{"compound": "Mo1 W3", "space_group": "No. 166", "method": "r²SCAN", "ρ [g cm⁻³]": 16.97, "average distance from each atom to its closest neighbor [Å]": 2.736, "unit-cell parameter a [Å]": 8.956, "c-axis lattice parameter [Å]": 2.736, "Mo–neighbour distance averaged over the 8 closest atoms [Å]": 2.740}
{"compound": "Cu1 Ni1", "space_group": "No. 123", "system": "SL with (m, n) = (3, 3)", "method": "PBE", "ρ [g cm⁻³]": 8.899, "average distance from each atom to its closest neighbor [Å]": 2.498, "unit-cell parameter a [Å]": 2.526, "c-axis lattice parameter [Å]": 10.72, "Ni–neighbour distance averaged over the 12 closest atoms [Å]": 2.504, "Cu–neighbour distance averaged over the 12 closest atoms [Å]": 2.550}
{"compound": "BaSrTi2O6", "space_group": "P4mm", "system": "2 + 2 superlattice", "method": "PBE", "ρ [g cm⁻³]": 5.366, "average distance from each atom to its closest neighbor [Å]": 2.080, "unit-cell parameter a [Å]": 3.964, "c-axis lattice parameter [Å]": 16.41, "Ba–neighbour distance averaged over the 12 closest atoms [Å]": 2.870, "Sr–neighbour distance averaged over the 12 closest atoms [Å]": 2.809}
{"compound": "Cd2ZnHgS2Se2", "space_group": "P3m1", "system": "3 + 3 superlattice", "method": "PBE", "ρ [g cm⁻³]": 5.567, "average distance from each atom to its closest neighbor [Å]": 2.527, "unit-cell parameter a [Å]": 4.214, "c-axis lattice parameter [Å]": 41.49, "Hg–neighbour distance averaged over the 4 closest atoms [Å]": 2.643, "Zn–neighbour distance averaged over the 4 closest atoms [Å]": 2.499}
{"compound": "Rh2SiGe", "space_group": "P21/c", "system": "2 + 2 superlattice", "method": "r²SCAN", "ρ [g cm⁻³]": 8.811, "average distance from each atom to its closest neighbor [Å]": 2.413, "unit-cell parameter a [Å]": 6.581, "unit cell dimension b [Å]": 6.314, "c-axis lattice parameter [Å]": 5.562, "conventional-cell β [degrees]": 90.09}
{"compound": "In1 Na1 O1", "space_group": "No. 123", "method": "PBE", "ρ [g cm⁻³]": 4.858, "average distance from each atom to its closest neighbor [Å]": 2.305, "unit-cell parameter a [Å]": 3.419, "c-axis lattice parameter [Å]": 4.497, "Na–neighbour distance averaged over the 4 closest atoms [Å]": 2.418}
{"compound": "Al1 Ga1 In2 Sb4", "space_group": "No. 6", "method": "PBE", "ρ [g cm⁻³]": 5.078, "average distance from each atom to its closest neighbor [Å]": 2.745, "unit-cell parameter a [Å]": 7.478, "unit cell dimension b [Å]": 4.538, "c-axis lattice parameter [Å]": 7.838, "conventional-cell β [degrees]": 90.00}
{"compound": "Hf2TiCrN4", "space_group": "P-3m1", "system": "2 + 2 superlattice", "method": "PBE", "ρ [g cm⁻³]": 9.789, "average distance from each atom to its closest neighbor [Å]": 2.193, "unit-cell parameter a [Å]": 3.065, "c-axis lattice parameter [Å]": 21.38, "Ti–neighbour distance averaged over the 6 closest atoms [Å]": 2.193, "Cr–neighbour distance averaged over the 6 closest atoms [Å]": 2.155}
{"compound": "Al2 In2 N1 P1 Sb2", "space_group": "No. 156", "system": "SL with (m, n) = (1, 1)", "method": "PBEsol", "ρ [g cm⁻³]": 4.864, "average distance from each atom to its closest neighbor [Å]": 2.327, "unit-cell parameter a [Å]": 4.088, "c-axis lattice parameter [Å]": 13.50, "average nearest-neighbor distance for nitrogen atoms [Å]": 1.863, "average nearest-neighbor distance for phosphorus atoms [Å]": 2.366}
{"compound": "hafnium titanate (HfTiO₄)", "space_group": "No. 119", "system": "SL with (m, n) = (1, 1)", "method": "PBE", "ρ [g cm⁻³]": 6.213, "average distance from each atom to its closest neighbor [Å]": 1.995, "unit-cell parameter a [Å]": 3.907, "c-axis lattice parameter [Å]": 10.17, "Ti–neighbour distance averaged over the 6 closest atoms [Å]": 1.989, "Hf–neighbour distance averaged over the 6 closest atoms [Å]": 2.073, "measured": "HfTiO4 (Pbcn): density 7.21 g/cm³"}
{"compound": "PdIrCo4Pt2", "space_group": "P2/m", "system": "1 + 1 superlattice", "method": "PBEsol", "ρ [g cm⁻³]": 14.94, "average distance from each atom to its closest neighbor [Å]": 2.597, "unit-cell parameter a [Å]": 4.603, "unit cell dimension b [Å]": 2.647, "c-axis lattice parameter [Å]": 8.574, "conventional-cell β [degrees]": 100.3}
{"compound": "C1 Ta1 V1", "space_group": "No. 156", "method": "PBE", "ρ [g cm⁻³]": 10.75, "average distance from each atom to its closest neighbor [Å]": 2.100, "unit-cell parameter a [Å]": 3.028, "c-axis lattice parameter [Å]": 4.744, "V–neighbour distance averaged over the 3 closest atoms [Å]": 2.062}